DFT-r2SCAN predicts that La2Au4Zn3Ge (P-4m2) has a B0 of 97 GPa.

r²SCAN+rVV10 predicts that AsIF3 (Pc) has a L* of 54, a redness (a*) of -3, a b* value of 6 and a C*ab of 7.

DFT-r2SCAN gives ZrNi2Zn (Fm-3m) an imaginary part of the interband dielectric function at 0.5 eV of 85, an imaginary part of the interband dielectric function at 0.75 eV of 62, an imaginary part of the interband dielectric function at 1 eV of 18, an imaginary part of the interband dielectric function at 1.25 eV of 9.1, an imaginary part of the interband dielectric function at 1.5 eV of 7.7 and an imaginary part of the interband dielectric function at 2 eV of 18.

r²SCAN+rVV10 gives C12H12CuN12 (C2/c) a C46 of -0.9 GPa.

r²SCAN+rVV10 predicts that TlPbAsF6 (P3) has a calculated minimum direct band gap of 3.97 eV and a calculated band gap with SOC of 3.76 eV.

r²SCAN+rVV10 shifted to the HSE06 gap gives NaTl3Np2S6 (C2/m) an index of refraction at 589 nm along a principal axis tilted 39° from b of 2.89, an index of refraction at 589 nm for light polarized 41° from the c-axis of 2.90 and a real part of the refractive index at 589 nm with the electric field 7° off the a axis of 3.17.

DFT-r2SCAN gives Ba2B2O5 (P21/c) a calculated minimum direct band gap of 4.68 eV.

r²SCAN shifted to the HSE06 gap + SOC gives Sr2Ca2Bi2Se (I4/mmm) a calculated energy difference ΔE (absorption onset minus band gap) of 0.21 eV, a direct absorption onset at α = 10 μm⁻¹ of 1.41 eV, a direct-transition absorption coefficient α(589 nm) of 26 per μm and a theoretical maximum power conversion efficiency of a 0.5 μm thick solar cell from direct absorption of 14.7 %.